Calculated properties

- Cs3VF8 (Cm, #8): r2SCAN+U net magnetic moment μ 0.00 μB per atom